Compound  Case  Theory  Remark  Theoretical intrinsic coercivity from the steepest slope of the polarization-reversal path, forward [MV/cm]  Intrinsic coercive field from the maximum slope of the switching path, backward [MV/cm]
wurtzite-type AlN with indium on 8.33% of the cation sites, segregated to every second (0001) plane  stress: 0, cell: Al₄₄In₄N₄₈, polarization switching: homogeneous, path: via layered hexagonal  PBEsol  the same calculation in r2SCAN+rVV10 missed its lab check; real films switch at far lower fields  31.3  31.3
polar Pca2₁ ZrO₂ containing Zn on 3.12% of cation sites together with compensating O-site vacancies on 1.56% of O sites  no applied stress, one quasirandom Zr₃₁ZnO₆₃ supercell, single-domain homogeneous reversal by way of the T phase (P4_2/nmc)  r²SCAN+rVV10  this method missed its lab check; real films switch at far lower fields  8.3  6.6
polar Pca2₁ HfO₂ containing Ba on 3.12% of cation sites together with compensating O-site vacancies on 1.56% of O sites  (001)-oriented film at -3% epitaxial strain, biaxial, one Hf₃₁BaO₆₃ special quasirandom structure, uniform switching in which polar layers become spacers and vice versa  r²SCAN  the same calculation in r2SCAN+rVV10 missed its lab check; real films switch at far lower fields  18.6  15.7
polar Pca2₁ Hf₀.₅Zr₀.₅O₂ containing Y on 6.25% of cation sites together with compensating O-site vacancies on 1.56% of O sites  film orientation (001), biaxial strain -2%, one Hf₁₅Zr₁₅Y₂O₆₃ SQS, switching path: uniform, via Pbcm, oxygen through the cation planes  PBEsol  the same calculation in r2SCAN+rVV10 missed its lab check; real films switch at far lower fields  17.8  16.7
polar Pca2₁ Hf₀.₅Zr₀.₅O₂ containing Ca on 3.12% of cation sites together with compensating O-site vacancies on 1.56% of O sites  film orientation (001), biaxial strain +3%, one Zr₁₆Hf₁₅CaO₆₃ SQS, switching path: uniform, via Pbcm, oxygen through the cation planes  PBEsol  the same calculation in r2SCAN+rVV10 missed its lab check; real films switch at far lower fields  15.9  15.8
AlN (wurtzite), La content 16.7% of cation sites  (0001) film with ε_xx = ε_yy = +2% in the film plane, one Al₄₀La₈N₄₈ SQS supercell, all dipoles reversed together via the layered hexagonal structure  LDA  the same calculation in r2SCAN+rVV10 missed its lab check; real films switch at far lower fields  28.3  26.2
polar orthorhombic (Pca21) ZrO2 with Y on 6.25% of the cation sites, Ge on 3.12% of the cation sites and compensating vacancies on 1.56% of the O sites  stress-free, one quasi-random Zr29Y2GeO63 cell, uniform polarization reversal with the polar and spacer layers swapping roles  r²SCAN  the same calculation in r2SCAN+rVV10 missed its lab check; real films switch at far lower fields  7.5  4.6
AlN (wurtzite), Ga content 33.3% of cation sites  zero stress, single Al₃₂Ga₁₆N₄₈ SQS, homogeneous polarization switching via the nonpolar h-BN-like phase  r²SCAN  the same calculation in r2SCAN+rVV10 missed its lab check; real films switch at far lower fields  40.5  40.5
Ge-doped polar orthorhombic Hf₀.₅Zr₀.₅O₂ (Pca2₁) with Ge on 6.25% of cation sites  (001)-oriented film at -1% epitaxial strain, biaxial, one Hf₁₅Zr₁₅Ge₂O₆₄ special quasirandom structure, uniform switching in which polar layers become spacers and vice versa  PBEsol  the same calculation in r2SCAN+rVV10 missed its lab check; real films switch at far lower fields  10.2  9.8
w-ZnO containing uncompensated V_O at 4.17% of the O sites  stress: 0, cell: Zn₄₈O₄₆, polarization switching: homogeneous, path: via layered hexagonal  r²SCAN+rVV10  this method missed its lab check; real films switch at far lower fields  18.7  18.6
cation-codoped polar orthorhombic ZrO₂ containing Sc (12.5% of cation sites) and Ta (12.5% of cation sites)  unstressed, one Zr₂₄Sc₄Ta₄O₆₄ SQS, uniform polarization inversion, SA-type oxygen displacement across the cation planes, Pbcm structure on the path  PBEsol  the same calculation in r2SCAN+rVV10 missed its lab check; real films switch at far lower fields  16.2  15.1
polar orthorhombic (Pca21) ZrO2 with Y on 6.25% of the cation sites and Nb on 6.25% of the cation sites  (001) film at -2% biaxial strain, one quasi-random Zr28Y2Nb2O64 cell, uniform polarization reversal with oxygen crossing the cation planes, through Pbcm  PBEsol  the same calculation in r2SCAN+rVV10 missed its lab check; real films switch at far lower fields  14.9  14.8
polar orthorhombic (Pca21) Hf0.5Zr0.5O2 with Ce on 6.25% of the cation sites  (001) film at -3% biaxial strain, one quasi-random Hf15Zr15Ce2O64 cell, uniform polarization reversal through the tetragonal structure  PBEsol  the same calculation in r2SCAN+rVV10 missed its lab check; real films switch at far lower fields  12.4  11.9
ZrO₂ in the polar orthorhombic Pca2_1 structure with Y replacing 3.12% and Sc replacing 3.12% of the cations, charge-balanced by vacancies on 1.56% of the O sites  zero external stress, one special quasi-random Zr₃₀YScO₆₃ cell, domain-wall-free switching with interchange of the spacer and polar layers  PBEsol  the same calculation in r2SCAN+rVV10 missed its lab check; real films switch at far lower fields  8.4  6.1
polar Pca2₁ Hf₀.₅Zr₀.₅O₂ containing Ga on 6.25% of cation sites together with compensating O-site vacancies on 1.56% of O sites  film orientation (111), biaxial strain 0%, one Hf₁₅Zr₁₅Ga₂O₆₃ SQS, switching path: uniform, via Pbcm, oxygen through the cation planes  PBEsol  the same calculation in r2SCAN+rVV10 missed its lab check; real films switch at far lower fields  16.3  15.9
wurtzite AlN with Gd on 33.3% of the cation sites  (0001) film at +1% biaxial strain, one quasi-random Al32Gd16N48 cell, uniform polarization reversal through the layered hexagonal structure  PBEsol  the same calculation in r2SCAN+rVV10 missed its lab check; real films switch at far lower fields  26.7  27.2
HfO₂ in the polar orthorhombic Pca2_1 structure with Y replacing 12.5% and Si replacing 6.25% of the cations, charge-balanced by vacancies on 3.12% of the O sites  unstressed, one Hf₂₆Y₄Si₂O₆₂ SQS, uniform polarization inversion, SA-type oxygen displacement across the cation planes, Pbcm structure on the path  LDA  the same calculation in r2SCAN+rVV10 missed its lab check; the polar phase is strongly distorted; real films switch at far lower fields  20.9  27.7
polar orthorhombic (Pca21) ZrO2  (001) film at -1% biaxial strain, uniform polarization reversal through the tetragonal structure  LDA  the same calculation in r2SCAN+rVV10 missed its lab check; real films switch at far lower fields  11.7  11.0
polar Pca2₁ Hf₀.₅Zr₀.₅O₂ containing Zn on 6.25% of cation sites together with compensating O-site vacancies on 3.12% of O sites  zero external stress, one special quasi-random Hf₁₅Zr₁₅Zn₂O₆₂ cell, domain-wall-free switching with interchange of the spacer and polar layers  r²SCAN+rVV10  this method missed its lab check; real films switch at far lower fields  9.5  4.4
polar orthorhombic (Pca21) Hf0.5Zr0.5O2 with Sc on 6.25% of the cation sites and compensating vacancies on 1.56% of the O sites  (111) film at +2% biaxial strain, one quasi-random Hf15Zr15Sc2O63 cell, uniform polarization reversal through the tetragonal structure  LDA  the same calculation in r2SCAN+rVV10 missed its lab check; real films switch at far lower fields  8.6  8.8
magnesium- and tantalum-codoped wurtzite AlN, with 16.7% and 8.33% of cation sites occupied, respectively  (0001) film with ε_xx = ε_yy = +1% in the film plane, one Al₃₆Mg₈Ta₄N₄₈ SQS supercell, all dipoles reversed together via the layered hexagonal structure  LDA  the same calculation in r2SCAN+rVV10 missed its lab check; real films switch at far lower fields  22.2  20.6
AlN (wurtzite), Sc content 16.7% of cation sites  (0001) film with ε_xx = ε_yy = -2% in the film plane, one Al₄₀Sc₈N₄₈ SQS supercell, all dipoles reversed together via the layered hexagonal structure  PBEsol  the same calculation in r2SCAN+rVV10 missed its lab check; real films switch at far lower fields  36.1  36.2
polar orthorhombic (Pca21) Hf0.5Zr0.5O2 with Ti on 6.25% of the cation sites  (001) film at +1% biaxial strain, one quasi-random Hf15Zr15Ti2O64 cell, uniform polarization reversal with the polar and spacer layers swapping roles  r²SCAN  the same calculation in r2SCAN+rVV10 missed its lab check; real films switch at far lower fields  24.1  24.8
ferroelectric orthorhombic (Pca2_1) Hf₀.₇₅Zr₀.₂₅O₂ with 3.12% uncompensated oxygen vacancies (per O site)  unstressed, one Hf₂₄Zr₈O₆₂ SQS, uniform polarization inversion, SA-type oxygen displacement across the cation planes, Pbcm structure on the path  LDA  the same calculation in r2SCAN+rVV10 missed its lab check; real films switch at far lower fields  15.3  15.1